Computed values

At the r²SCAN + T-matrix and Boltzmann transport level, B_Si in 3C-SiC (charge -1, no free-carrier scattering, 1e20 defects/cm³) (remark: this method missed its lab check on dopants that give free carriers; the defect's scattering is probably a little low) shows a lattice thermal conductivity κ_L at 300 K including only the force-constant perturbation of the defect of 441 W/mK.
At the r²SCAN + T-matrix and Boltzmann transport level, In_B in zinc-blende BAs (neutral, 1e20 defects/cm³) (remark: this method missed its lab check) shows a lattice thermal conductivity κ_L at 300 K for a boundary mean free path of 20 nm of 17.8 W/mK, a lattice thermal conductivity κ_L at 300 K for a boundary mean free path of 100 nm of 44.0 W/mK and a lattice thermal conductivity κ_L at 300 K for a boundary mean free path of 1000 nm of 78.3 W/mK.
According to r²SCAN + T-matrix and Boltzmann transport, As_O in corundum (Al2O3) (charge +5, As relaxed off the site, like an interstitial beside a vacancy, no free-carrier scattering, averaged over directions) (remark: this method missed its lab check on dopants that give free carriers; the defect's scattering is probably a little low) has a phononic thermal conductivity at 300 K with 1 × 10¹⁷ defects per cubic centimeter of 39.5 W/mK, a lattice thermal conductivity (LTC) with 1 × 10^18 defects/cm^3 at T = 300 K of 39.1 W/mK, a phonon contribution to the thermal conductivity at 300 K with 1 × 10¹⁹ defects per cm³ of 35.6 W/mK and a 300 K lattice thermal conductivity at a defect density of 1E20 cm-3 of 21.6 W/mK.
At the PBEsol (partly with r²SCAN force constants) + T-matrix and Boltzmann transport level, Nb_Hf in monoclinic HfO2 (charge +1, no free-carrier scattering, 1e20 defects/cm³, averaged over directions) (remark: the same calculation in r2SCAN missed its lab check on dopants that give free carriers; the defect's scattering is probably a little low; the host's anharmonic force constants fit less well than usual) shows a lattice thermal conductivity κ_L at 300 K including only the force-constant perturbation of the defect of 12.8 W/mK.
At the r²SCAN + T-matrix and Boltzmann transport level, Li_i in zinc-blende GaAs (charge +1, no free-carrier scattering, 1e20 defects/cm³) (remark: this method missed its lab check on dopants that give free carriers; the defect's scattering is probably a little low) shows a lattice thermal conductivity κ_L at 300 K for a boundary mean free path of 20 nm of 6.17 W/mK, a lattice thermal conductivity κ_L at 300 K for a boundary mean free path of 100 nm of 13.4 W/mK and a lattice thermal conductivity κ_L at 300 K for a boundary mean free path of 1000 nm of 25.4 W/mK.
At the HSE06 (partly with r²SCAN force constants) + T-matrix and Boltzmann transport level, Ge_In in c-In2O3 (S6-symmetric In site, charge +1, no free-carrier scattering, 1e20 defects/cm³) (remark: the same calculation in r2SCAN missed its lab check on dopants that give free carriers; the defect's scattering is probably a little low) shows a lattice thermal conductivity κ_L at 300 K including only the force-constant perturbation of the defect of 12.4 W/mK.
At the HSE06 (partly with r²SCAN force constants) + T-matrix and Boltzmann transport level, Li_Ge in diamond-cubic Ge in Fd-3m (charge -1, 2 unpaired electrons, no free-carrier scattering, 1e20 defects/cm³) (remark: the same calculation in r2SCAN missed its lab check on dopants that give free carriers; leaves out scattering by the defect's spin or reorientation; rough, as its electronic state depends on the k-points; rough, as an atom is too loosely held to be harmonic) shows a lattice thermal conductivity κ_L at 300 K for a boundary mean free path of 20 nm of 6.03 W/mK, a lattice thermal conductivity κ_L at 300 K for a boundary mean free path of 100 nm of 9.74 W/mK and a lattice thermal conductivity κ_L at 300 K for a boundary mean free path of 1000 nm of 13.4 W/mK.
At the r²SCAN + T-matrix and Boltzmann transport level, Br_C in cubic diamond (C) (charge +1, no free-carrier scattering) (remark: this method missed its lab check on dopants that give free carriers; rough, as it's largely extrapolated to long waves) shows a phonon thermal conductivity at 300 K and a defect density of 1 × 10²¹ cm⁻³ of 117 W/mK.